{"formula": "Sc3Ga2Al3N8", "sg": "P3m1", "xc": "PET-MAD-S 1.6 (machine-learned potential)", "shear modulus (Hill average) [GPa]": 72.64, "Young's modulus (Hill average) [GPa]": 191.1, "elastic constant C11 [GPa]": 290.2, "elastic constant C12 [GPa]": 112.4, "elastic constant C13 [GPa]": 118.0, "elastic constant C33 [GPa]": 277.6}